r2SCAN run on PbCu2MgSe4 (space group No. 82) finished: theoretical band gap Eg = 0.00 eV
LDA run on Al6MnLa (space group No. 123) finished: orbital moment of the most magnetic element = 0.055 μ_B, ν_VRH = 0.274, isotropic aggregate VP = 6.013 km/s, shear sound speed (polycrystalline) = 3.357 km/s, elastic-constant Debye temperature TD = 421.5 K
SevenNet-l3i5 (machine-learned potential) run on YMg2SbO6 (space group No. 146) finished: average volume per atom = 12.1 Å³ per atom
HSE06 run on GaAl3Ag4Te8 (space group No. 8), uniaxial strain ε = -1.5% along [001] (remark: doubtful) finished: theoretical band gap Eg = 0.35 eV
PET-MAD-S 1.6 (machine-learned potential) run on Ga3Rh4Zr (space group No. 166) finished: average volume per atom = 14.6 Å³ per atom
SCAN+rVV10 run on Ag2Cd2InGa (space group Pm), +2.4% biaxial strain in the (001) plane finished: theoretical band gap Eg = 0.00 eV
HSE06 run on Ge4SiC (space group No. 156), under biaxial strain of -3% in the (0001) plane, other dimensions fixed finished: mean density of states in a window of roughly ±0.2 eV centred on EF = 0.112 states/eV per atom
HSE06 run on Al2CuAgSe4 (space group No. 121) finished: average volume per atom = 23.3 Å³ per atom
WC run on Cd3PbS3Se (space group P4/mmm) finished: reflectance R at λ = 589 nm = 40.65 %, n at 589 nm = 4.154, Im(ñ) at 589 nm = 1.196, n at 193 nm = 1.265, Im(ñ) at 193 nm = 1.681
PBEsol run on cubic antiperovskite Sr3SiO finished: isotropic aggregate VP = 5.113 km/s, shear sound speed (polycrystalline) = 3.164 km/s, elastic-constant Debye temperature TD = 356.4 K
revTPSS run on AgBa2SbO6 (space group No. 87), uniaxial strain ε = -1.2% along [001] (remark: doubtful) finished: hole effective mass mh* harmonically averaged over directions = 1.884 mₑ
SevenNet-l3i5 (machine-learned potential) run on Hg4FeHf (space group No. 216) finished: ΔHf = 0.59 eV atom⁻¹
SevenNet-0 (machine-learned potential) run on NbTiSe4 (space group No. 12) finished: lowest Γ-point phonon frequency excluding acoustic modes (imaginary reported as negative) = 11.25 cm-1
PBEsol run on Co2Rh3 (space group No. 65) finished: average volume per atom = 12.5 Å³ per atom
SevenNet-0 (machine-learned potential) run on Be7CdS5Se3 (space group No. 156) (remark: without LO-TO splitting) finished: highest optical phonon frequency at Γ = 603 cm-1
PET-OMAD-S (machine-learned potential) run on Ga6Ba (space group No. 63) finished: average volume per atom = 21.4 Å³ per atom